Computed values

Within DFT (PBEsol), La₂Y₄Sn₃O₂ [I4/mmm] is found to have a bulk modulus of 76 GPa.

La₄NiPd₃Zn₂ [Cm] was studied in r2SCAN meta-GGA, where its bulk modulus equals 78 GPa.

W₃SeS₄Te [Cm] was studied in PET-OMat-S+D3(BJ) (machine-learned potential), where its bulk modulus equals 59 GPa.

Within MACE-MPA-0 (machine-learned potential), Y₃LuN₂Bi₂ [Imma] is found to have a bulk modulus of 72 GPa.

Within r2SCAN meta-GGA, Au₃SnBiSb [Cmcm] is found to have a bulk modulus of 80 GPa.

Within r2SCAN meta-GGA, Al2B4As3PSb2 [Cm] is found to have a bulk modulus of 100 GPa.

Within MACE-MPA-0+D3(BJ) (machine-learned potential), CdInGaGeN₄ [I4̄] is found to have a bulk modulus of 151 GPa.

Pt₆In₈Si [R3̄] was studied in DFT (PBEsol), where its bulk modulus equals 131 GPa.

TiInNi₂O₆ [R3] was studied in PET-OMat-S (machine-learned potential), where its bulk modulus equals 157 GPa.

Within PET-OMat-S (machine-learned potential), HfZr₂AlC [Cmc2₁] is found to have a bulk modulus of 128 GPa.

LaPtBi [P6₃mc] was studied in MACE-MPA-0 (machine-learned potential), where its bulk modulus equals 63 GPa.

Within N12, Mg2ZnHgSi4As8 [Pm] is found to have a bulk modulus of 59 GPa.

Zr₆CN₃ [C2] was studied in PET-OMat-S (machine-learned potential), where its bulk modulus equals 173 GPa.

Al₂Ga₃NP₄ [C2] was studied in GFN1-xTB (tight binding), where its bulk modulus equals 72 GPa.

Ni₆TiSi₃Ge [Amm2] was studied in MACE-MPA-0 (machine-learned potential), where its bulk modulus equals 165 GPa.

TiCoSn [Pnma] was studied in DFT (PBEsol), where its bulk modulus equals 133 GPa.

A15 Mo₃Si was studied in PET-OMat-S (machine-learned potential), where its bulk modulus equals 243 GPa.

Pd₇Au₂ [C2/m] was studied in PET-OMAD-S (machine-learned potential), where its bulk modulus equals 176 GPa.

Sc2FeAl4Ge2 [I4/mmm] was studied in DFT (PBEsol), where its bulk modulus equals 102 GPa.

Within DFT (PBEsol), Ba2Y2Bi2S [I4/mmm] is found to have a bulk modulus of 44 GPa.

YLuSb₂O₈ [C2] was studied in r2SCAN meta-GGA, where its bulk modulus equals 162 GPa.

HfZrTa₄Mo₂C₆ [Pm] was studied in PET-MAD-S 1.6 (machine-learned potential), where its bulk modulus equals 250 GPa.

Ca₂CuNiSi₄ [Imm2] was studied in DFT (PBEsol), where its bulk modulus equals 83 GPa.

Nb₃CoSb [P2₁/m] was studied in PET-OMat-S (machine-learned potential), where its bulk modulus equals 146 GPa.

HfRhCoGa [F-43m] was studied in MACE-MPA-0 (machine-learned potential), where its bulk modulus equals 198 GPa.

ZrNb₂Mo [P4/mmm] was studied in MACE-MPA-0 (machine-learned potential), where its bulk modulus equals 160 GPa.

CdFeGe2O6 [C2/c] was studied in PET-OMat-S (machine-learned potential), where its bulk modulus equals 99 GPa.

Within PET-MAD-S 1.6 (machine-learned potential), Ba₃Al₂GeSi [Imm2] is found to have a bulk modulus of 37 GPa.

Zr₂PdAl₃ [P6₃/mmc] was studied in EAM (force field) (remark: doubtful: it relaxed to a cell whose proportions differ from the given one's by over 8%), where its bulk modulus equals 123 GPa.

Within DFT (PBEsol), FrK₂As [Fm3̄m] is found to have a bulk modulus of 15 GPa.

Within EAM (force field), Pt₄Ni₅PdCu₂ [I4mm] is found to have a bulk modulus of 178 GPa.

Bi₄S₅Se [C2/m] was studied in PET-OMat-S+D3(BJ) (machine-learned potential), where its bulk modulus equals 34 GPa.